Calculated properties

crystal; space group; case; functional; remark; result
monoclinic Al7BN8; Cm; tantalum-for-aluminum substitution (TaAl), ordered alloy, Wyckoff position 4b, coordinated by 4 N at an average distance of 1.90 Å; HSE06; -; "dNN(Ta–N) at q = +2 1.86 Å; off-center distance of the Ta dopant, charge state +2 0.12 Å; dNN(Ta–N) at q = +1 1.97 Å; off-center distance of the Ta dopant, charge state +1 0.13 Å; dNN(Ta–N) at q = 0 1.96 Å; off-center distance of the Ta dopant, charge state 0 0.15 Å"
gaseous InHMeCl⁺; -; doublet, cation of: chlorohydrido(methyl)indium; ωB97X-D3(BJ); -; "CH3 spin population (Hirshfeld) 0.73; integrated spin density on the Cl atom (Hirshfeld partitioning) 0.06"
gas-phase dissociative ionization e⁻ + SnCl(OEt) → SnCl⁺ + OEt + 2 e⁻; -; -; B2GP-PLYP-D3(BJ)//ωB97X-D3(BJ); "not checked against measurements; a structure keeps a stray imaginary mode"; thermodynamic threshold (T = 0 K) 10.65 eV
bare Cu(111); -; tetraisopropoxohafnium adsorbed, 1.48 nm² cell; rev-vdW-DF2//r2SCAN+rVV10; this method missed its lab check on desorption; non-dissociative adsorption energy (negative if bound) -1.39 eV
Al(N(CH3)2)Br2 adsorbate on Al3Ti(110) with Al termination; -; -; rev-vdW-DF2; -; carbon–nitrogen bond length in the adsorbate 1.48 Å
V_O in a-In-Ga-Zn-O (In:Ga:Zn = 1:4:1); -; average over samples; HSE06; "a learned potential made the glass; not checked against measurements; the RPA puts such levels lower in energy"; E_CBM − ε(+2/0), each charge state in its own ground-state site 0.11 eV
beta-Si3N4; P6_3/m; arsenic-for-silicon substitution (AsSi), charge state -1, off-site As (interstitial–vacancy-like), free-carrier scattering neglected, directionally averaged; HSE06 (partly with r2SCAN force constants) + T-matrix and Boltzmann transport; "the same calculation in r2SCAN missed its lab check on dopants that give free carriers; the defect's scattering is probably a little low; may not be converged in the phonon mesh; this method makes the pure crystal's conductivity far too high; a defect's relative effect may be much too large"; "concentration of defects at which the phonon thermal conductivity at 300 K falls by 10% 3.8e+18 per cm³; concentration of defects at which the phonon thermal conductivity at 300 K falls by 50% 5.6e+19 per cm³"
diamond cubic Si; Fd-3m; Zn on Si's site next to Zn on Si's site, charge 0, spin 1, about D3d symmetry, nucleus: Si with 3 Si at 2.34 to 2.36 Å and 1 Zn at 2.38 Å, with the most spin, mean of 6 alike; PBEsol on HSE06 geometries; "the ground state is unsure; probably depends on the cell's size"; atomic spin population (Voronoi partitioning) 0.089 electrons
hydroxylated (-111) face of monoclinic-phase HfO2 bearing 2.3 terminal and 2.3 bridging OH groups per square nanometer; -; "Hf atom (in C4H13HfN2O; bonded to O and 2 N, and to 2 O of the surface) of the adsorbed product of the step O-Hf(NMe2)3* + H2O → O-Hf(NMe2)2(OH)* + HNMe2 (earlier: Hf(NMe2)4 binds at O-H and loses NMe2 as HNMe2), surface concentration Γ = 0.76 nm⁻²"; HSE06 ΔSCF on r2SCAN+rVV10 geometries; "its lab check passed, but had no case like this; the product may have lower forms; less sure for a transition metal in a compound"; Hf 4f7/2 CLS relative to the substrate component -0.38 eV
C2H5/Ru(10-11) adsorption system; -; -; rev-vdW-DF2; -; "net Bader charge of the adsorbate -0.27 e; adsorption-induced work function change at a coverage of one adsorbate per 0.93 nm² -0.54 eV; highest unscaled harmonic adsorbate frequency ω_max 3020 cm-1"
amorphous phase of In-Ga-Zn-O with 3:1:1 cation stoichiometry; -; "O atom (bonded to 3 In and 1 Zn; 3.22 Å from the defect) at an O vacancy (charge 0; the missing O was bonded to 3 In; nearest metals In at 1.7 Å, In at 1.8 Å, In at 2.2 Å, In at 3.2 Å and Ga at 3.6 Å)"; r²SCAN; "such values missed their lab check; a learned potential made the glass"; "C_Q (e²qQ/h) of ¹⁷O 2.21 MHz; η (EFG) 0.23"
Mo deposition on an Mo(110) substrate by thermal ALD with sequential exposures to MoI4 and then SiH4; -; doses: 10 Pa for 2 s then 100 Pa for 10 s, with 5 s purges; a mean-field microkinetic model on optB88-vdW//rev-vdW-DF2 (worse than guessing on published processes); "this model missed its lab check; self-limited growth, with solid Mo3Si favoured"; net growth per cycle (GPC) of Mo at 200 °C 12 atoms/nm²